Calculations on the band of the symmetric N-H stretch of NH2 bonded to two Hf (2 modes per cell) at the reacting site before the step N-H* + MoO2Cl2 → N-MoO2Cl* + HCl on amine-functionalized monoclinic HfO₂(001) (3.8 bridging NH₂ per nm², 3.8 bridging OH per nm²) (cell area 1.1 nm²) with PBEsol (remark: such values missed their lab check in r2SCAN+rVV10) yield a mean harmonic wavenumber weighted by IR intensity of 3397 cm-1. With DD-r²SCAN, we obtain for Ca on Y's site in cubic Y2O3 (Ia-3) (on the Y site with 6 O neighbours at a mean 2.28 Å, net spin 1 μB at charge 0 and 0 μB at charge -1) (remark: the same atoms are lower as another defect) a (0/−) CTL above the VBM of 1.35 eV and a (0/−) CTL below the CBM of 5.47 eV.